DFT results

- titanium niobium molybdenum carbide TiNbMoC2 (R3m): PET-OMat-S (machine-learned potential) polycrystalline shear modulus in the Voigt-Reuss-Hill approximation 113.8 GPa, VRH Young's modulus 292.1 GPa, elastic constant C11 424.1 GPa, elastic constant C12 113.3 GPa, elastic constant C13 142.5 GPa, elastic constant C33 381.5 GPa
- clausthalite (PbSe), (001) in-plane biaxial strain of -0.8%: PET-MAD-S 1.6 (machine-learned potential) min. optical phonon freq. at Γ (imag. as negative) 47.91 cm-1
- lithium scandium sulfide LiScS2 (R-3m): PW91 calculated direct gap Eg,dir 2.410 eV
- titanium tantalum carbide TiTaC2 (P4/mmm): LDA ΔHf -0.9 eV atom⁻¹